compound & symmetry & system & method & remark & result \\
\hline
Sb₂POF & P4/nmm & - & DFT-PBEsol & - & density of states within about 0.2 eV of the Fermi level 0.152 states/eV per atom \\
Ga₄Te₂SeS & P3m1 & ε_biax = +1.2% in the (0001) plane & PET-MAD-S 1.6+D3(BJ) (machine-learned potential) & without LO-TO splitting & highest zone-center phonon frequency 304 cm⁻¹ \\
Na₂H₆SnO₆ & - & sheet & PBEsol+D3(BJ) & doubtful & hole mass (harmonic mean over directions) 2.923 m_e \\
TaNb₃VN₅ & Cm & ε_biax = -1.2% in the (001) plane & DFT-r2SCAN & - & longest distance from Nb to its first shell of neighbours 2.269 Å; strain normal to the (001) plane 0.725 % \\
MgCdGe₂O₆ & R3 & - & DFT (LDA) & - & calculated smallest direct gap 2.795 eV \\
GeTiO₃ & P4mm & - & GW (G0W0@PBEsol) & - & calculated smallest direct gap 4.257 eV \\
In₄S₃Se₃ & R32 & ε_biax = -2.4% in the (101̄0) plane & DFT-r2SCAN & - & volume 24 Å³ per atom \\
Pb₂TiVO₆ & P4/mmm & - & DFT (LDA) & doubtful: it includes the strain energy of another functional's geometry & formation energy -2.6 eV per atom \\
Ba₂MnGe₂O₈ & P4bm & - & PBE+U & - & volume 16 Å³ per atom \\
Sr₂HfTiO₆ & Amm2 & - & MACE-MPA-0 (machine-learned potential) & - & volume 13 Å³ per atom \\
BaSrCa₂Sn₂ & Pmn2₁ & shear strain of +5.4% between the [001] and [100] directions & DFT (LDA) & doubtful: the gap is so narrow that the bands may be inverted & hole mass (harmonic mean over directions) 0.411 m_e \\
Cu3In & Pm-3m & - & WC & - & density of states within about 0.2 eV of the Fermi level 0.297 states/eV per atom; mean Fermi velocity 11.48 10⁵ m/s \\